Calculations on Mn3PSe8 [R-3m] (for T = 600 K) with r2SCAN+rVV10 yield a median group velocity v_g of the heat carriers in the direction of maximum thermal conductivity of 2.1 km/s and a median relaxation time of heat-carrying phonons along the highest-κ direction of 11 ps.

Calculations on BaGe2O5 [Cmce] (for T = 600 K) with DFT-r2SCAN yield a median group velocity v_g of the heat carriers in the direction of maximum thermal conductivity of 2.2 km/s and a median relaxation time of heat-carrying phonons along the highest-κ direction of 2.9 ps.

Calculations on Rh3InSr2O8 [R3m] (for T = 600 K) with DFT-r2SCAN yield a median group velocity v_g of the heat carriers in the direction of maximum thermal conductivity of 2.1 km/s and a median relaxation time of heat-carrying phonons along the highest-κ direction of 1.0 ps.

With r2SCAN+U, we obtain for MnAgO2 [C2/m] (for T = 600 K) a median velocity of phonons carrying heat along the worst-conducting direction of 2.0 km/s and a median phonon lifetime (heat-carrying modes, minimum-κ direction) of 3.8 ps.